DFT results

Within HSE06 on r2SCAN+rVV10 geometries, Be/Si co-doped zinc-blende GaN (16.7% Be and 16.7% Si, as fractions of cation sites) (stress-free, one quasi-random Ga32Be8Si8N48 cell) (remark: not checked against measurements) is found to have a valence band offset relative to the wurtzite phase (anion-aligned) of -0.36 eV and a CBM relative to wurtzite CBM (aligned at the anions) of -0.11 eV.
Within HSE06 on r2SCAN+rVV10 geometries, Li/Si co-doped zinc-blende GaN (12.5% Li and 25% Si, as fractions of cation sites) (stress-free, one quasi-random Ga30Si12Li6N48 cell) (remark: not checked against measurements) is found to have a valence band offset relative to the wurtzite phase (anion-aligned) of 0.46 eV and a CBM relative to wurtzite CBM (aligned at the anions) of -0.05 eV.
ZnS:Mg (8.33 cat%), layered hexagonal structure with the layers fixed flat (stress-free, one quasi-random Zn44Mg4S48 cell) was studied in HSE06 on r2SCAN+rVV10 geometries (remark: not checked against measurements), where its valence band offset relative to the wurtzite phase (anion-aligned) equals 0.15 eV and its CBM relative to wurtzite CBM (aligned at the anions) equals -0.74 eV.
Within HSE06 on r2SCAN+rVV10 geometries, Be/Zr co-doped zinc-blende AlN (16.7% Be and 16.7% Zr, as fractions of cation sites) (stress-free, one quasi-random Al32Be8Zr8N48 cell) (remark: not checked against measurements) is found to have a valence band offset relative to the wurtzite phase (anion-aligned) of -0.46 eV and a CBM relative to wurtzite CBM (aligned at the anions) of -0.39 eV.
rock salt AlN with Ga on 12.5% of the cation sites and Gd on 12.5% of the cation sites (stress-free, one quasi-random Al36Ga6Gd6N48 cell) was studied in HSE06 on r2SCAN+rVV10 geometries (remark: not checked against measurements; 4f levels left out), where its valence band offset relative to the wurtzite phase (anion-aligned) equals 0.66 eV and its CBM relative to wurtzite CBM (aligned at the anions) equals -0.06 eV.